Computed values

[r2SCAN] MgS₂ (Pa3̄, cubic): cell length a = 6.095 Å, ρ = 2.593 g/cc, mean nearest-neighbour distance = 2.253 Å, minimum first-shell distance around Mg = 2.590 Å, longest Mg–neighbour distance in the first coordination sphere = 2.590 Å
[HSE06] Ba₂SrPbPt₂O₆ (Cm, monoclinic), (010) in-plane biaxial strain of +1.6%: cell length a = 13.88 Å, lattice parameter b = 3.979 Å, c-axis lattice parameter = 7.674 Å, ρ = 8.612 g/cc, mean nearest-neighbour distance = 2.207 Å, minimum first-shell distance around O = 2.009 Å
[r2SCAN+rVV10] SeO₂ (P2₁2₁2₁, orthorhombic): cell length a = 4.284 Å, lattice parameter b = 4.992 Å, c-axis lattice parameter = 8.026 Å, ρ = 4.294 g/cc, mean nearest-neighbour distance = 1.679 Å, avg. distance from Se to its 3 NNs = 1.759 Å; vs measured: SeO2 (selenolite, tetragonal, P42/mbc): density = 4.161 g/cm³ (299 K, X-ray diffraction)
[r2SCAN] YAlSi (P6̄m2, hexagonal): cell length a = 4.165 Å, c-axis lattice parameter = 4.010 Å, ρ = 3.968 g/cc, mean nearest-neighbour distance = 2.647 Å
[r2SCAN] diamond cubic Si: cell length a = 5.444 Å, ρ = 2.312 g/cc, mean nearest-neighbour distance = 2.357 Å; vs measured: a = 5.431 Å (diamond cubic, 300 K), density = 2.33 g/cm³ (cubic, 298 K)
[r2SCAN] Pb7Se4Te3 (R3m): cell length a = 4.477 Å, c-axis lattice parameter = 76.68 Å, ρ = 8.044 g/cc, mean nearest-neighbour distance = 3.145 Å
[r2SCAN] MgCaO₂ (R3̄m, rhombohedral), (0001) in-plane biaxial strain of -2.4%: cell length a = 3.110 Å, c-axis lattice parameter = 15.84 Å, ρ = 3.617 g/cc, mean nearest-neighbour distance = 2.192 Å, minimum first-shell distance around O = 2.152 Å, longest O–neighbour distance in the first coordination sphere = 2.311 Å
[r2SCAN] NaNCO (R3̄, rhombohedral), under 4 GPa: cell length a = 14.71 Å, c-axis lattice parameter = 5.698 Å, ρ = 1.820 g/cc, mean nearest-neighbour distance = 1.457 Å, mean distance d_avg of the 2 nearest atoms from the Na site = 2.262 Å
[HSE06] BaAg₂SnS₂Se₂ (C2, monoclinic): cell length a = 10.89 Å, lattice parameter b = 7.439 Å, c-axis lattice parameter = 7.000 Å, ρ = 5.285 g/cc, mean nearest-neighbour distance = 2.573 Å, conventional unit cell angle β = 129.8 °
[HSE06] ZnSe (P6222): cell length a = 3.982 Å, c-axis lattice parameter = 9.117 Å, ρ = 5.744 g/cc, mean nearest-neighbour distance = 2.505 Å, avg. distance from Zn to its 4 NNs = 2.505 Å; vs measured: ZnSe (F-43m): density = 5.266 g/cm³
[r2SCAN] SrScAs (P4/nmm): cell length a = 4.283 Å, c-axis lattice parameter = 9.719 Å, ρ = 3.866 g/cc, mean nearest-neighbour distance = 2.944 Å
[HSE06] BN (F4̄3m, cubic): cell length a = 3.596 Å, ρ = 3.544 g/cc, mean nearest-neighbour distance = 1.557 Å, avg. distance from N to its 4 NNs = 1.557 Å; vs measured: a = 3.62 Å (zincblende, 298 K), density = 3.49 g/cm³ (zincblende, ceramic, sintered compact)